Calculated properties

[PET-OMat-S (machine-learned potential)] monoclinic Hf6ZrNbN8 (C2): shear modulus (Hill average) = 129.0 GPa, Young's modulus (Hill average) = 331.1 GPa, highest zone-centre vibration of the computed cell = 526.1 cm⁻¹, energy of mixing from Hf3NbN4 and Hf3ZrN4 in the C2/c structure = -1.399 meV/atom, Poisson's ratio (Hill average) = 0.283, longitudinal speed of sound in a polycrystal = 5.918 km/s
[MACE-MPA-0 (machine-learned potential)] TiSiO4 (I41md): shear modulus (Hill average) = 140.8 GPa, Young's modulus (Hill average) = 354.3 GPa, highest zone-centre vibration of the computed cell = 859.2 cm⁻¹, Poisson's ratio (Hill average) = 0.258, longitudinal speed of sound in a polycrystal = 10.19 km/s, transverse speed of sound in a polycrystal = 5.819 km/s